First-principles data

LaTaGe [P4/nmm], Ga_Ge center, 1 out of 8 by BEEF-vdW -> density of states within about 0.4 eV of the Fermi energy 0.811 states/eV per atom
(010)-oriented CoNi2Te2 surface [Ibam], 20.7 Å thin film by HSE06 (remark: doubtful: it includes the strain energy of another functional's geometry) -> surface energy γ 0.4 J/m²
TaNb2WP4 [Pmm2], Ti substituting for Nb (site 2 of 2), 1 in 8 by r2SCAN -> density of states within about 0.4 eV of the Fermi energy 0.305 states/eV per atom
8H-carborundum, Pd_Si center (site 1 of 4), Pd doping level: 12.5% by r2SCAN (remark: doubtful) -> cell spin magnetic moment 0.420 Bohr magnetons, largest single-site spin moment (m_max) 0.123 Bohr magnetons
kesterite Cu2ZnGeTe4, Sc_Zn center, 1 out of 4 by PBEsol -> substitutional energy -0.9 eV
(110)-oriented L21 TiCu2Al surface, 6.3 Å thin film by r2SCAN+D3(BJ) -> surface energy γ 2.4 J/m²
strontium dialuminate (SrAl4O7) [C2/c], Ni_Al center (site 1 of 2), 1 out of 8 by PBEsol+U -> cell spin magnetic moment 3 Bohr magnetons, largest single-site spin moment (m_max) 2.122 Bohr magnetons
BaSrCaAg3O6 [Cm] by LDA -> density of states within about 0.4 eV of the Fermi energy 0.185 states/eV per atom
Ca3Ni4Sn4 [I-43m] by BEEF-vdW -> density of states within about 0.4 eV of the Fermi energy 0.630 states/eV per atom
Cu3VSe2S2 [Cmm2] by AM05 -> cell volume per atom 20 Å³ per atom
CaLaIr [Pnma], Sr_Ca center, 1 out of 8 by HSE06 -> density of states within about 0.4 eV of the Fermi energy 0.427 states/eV per atom
Ta3Nb3S8 [Pm] by LAK (remark: doubtful: it includes the strain energy of another functional's geometry) -> alloy formation enthalpy from the P63/m parent compounds Nb3S4 and Ta3S4 -5.983 meV/atom
Mg3Pt4Zn [C2/m], In_Mg center (next to 8 Pt and 4 Zn), 1 out of 12 by HSE06 -> substitutional energy 0.7 eV
Hf2ZrIn3 [Cmmm] by MACE-MPA-0 (machine-learned potential) -> Hill shear modulus 50.74 GPa, modulus of elasticity (Hill average) 131.5 GPa, Hill-averaged Poisson ratio 0.295, polycrystalline longitudinal sound velocity 4.171 km s⁻¹, vt (polycrystal) 2.248 km s⁻¹, Debye temperature from elastic constants 267.3 K
V7Cr [I4/mmm], (100) surface, 8.3 Å film by HSE06 -> calculated band gap 0.0 eV
BaZrO3 [I4/mcm], Si substituting for O (4-fold site), 1 in 24 by PBEsol -> cell spin magnetic moment 2 Bohr magnetons, largest single-site spin moment (m_max) 0.696 Bohr magnetons
(100)-oriented WRu3 surface [I4/mmm], 5.7 Å thin film by r2SCAN -> work function φ 4.8 eV
V2AgO6 [P-1], (100) surface, 13.8 Å film by PBEsol -> surface energy γ 0.4 J/m²
4H(b)-tantalum(IV) selenide, In_Ta center (site 1 of 2), 1 out of 16 by rVV10 (remark: doubtful: the cells may differ in a second way, such as a distortion that only some of them made, so their differences needn't come from the stated change) -> substitutional energy 2.0 eV
MgAgZn2 [I-4m2] by PBEsol -> calculated band gap 0.0 eV
(110)-oriented TiAuAl surface [I4mm], 4.1 Å thin film by HSE06 (remark: doubtful: it includes the strain energy of another functional's geometry) -> surface energy γ 1.6 J/m²
Mn4AuC2As [P-6m2] by HISS -> density of states within about 0.4 eV of the Fermi energy 0.348 states/eV per atom, spin polarization near the Fermi level -12.00 %, largest single-site spin moment (m_max) 3.386 Bohr magnetons
RhTe6Br3 [R-3c], Se_Te center, Se doping level: 8.33% by r2SCAN+D3(BJ) -> a 14.75 angstrom, c-axis lattice parameter 9.755 angstrom, avg. dopant–NN distance (4 neighbors) 2.747 angstrom, change in cell volume per atom -1.288 %
Ba2HgSbBi [Cmc21], (100) surface, 4.9 Å film by r2SCAN+D4+SOC (remark: doubtful: it includes the strain energy of another functional's geometry) -> surface energy γ 0.6 J/m²
CoNiTe4 [C2/m] by r2SCAN -> density of states within about 0.2 eV of the Fermi energy 0.368 states/eV per atom
(110)-oriented cubic magnesium dioxide surface, 3.4 Å thin film by r2SCAN -> surface energy γ 1.5 J/m²
Hf3Zr2TaN6 [P3m1], Hf_Zr[0] center (site 2 of 2), 48-atom cell, μi = μi(pure element) by SevenNet-l3i5 (machine-learned potential) -> formation energy -0.2 eV
Nb6Mn3O11 [P-3m1] by PBEsol+DMFT (remark: not the ground state) -> long-time d-shell moment in the paramagnet (maximum over sites) 4.814 Bohr magnetons, maximum instantaneous local moment of a d shell 4.833 Bohr magnetons
(100)-oriented ScCoNiGe2 surface [I-4m2], 3.8 Å thin film by r2SCAN (remark: doubtful) -> largest single-site spin moment (m_max) 0.785 Bohr magnetons
(11-20)-oriented YbHgSn surface [P6_3mc], 7.2 Å thin film by HSEsol (remark: doubtful) -> calculated band gap 0.2 eV
KAuC2 [P4/mmm], (110) surface, 9.0 Å film by HSE06 -> calculated band gap 2.9 eV
In2Bi2Te5 [P-3m1], Pb_In center, 1 out of 8 by LDA (remark: doubtful: it includes the strain energy of another functional's geometry) -> substitutional energy 0.1 eV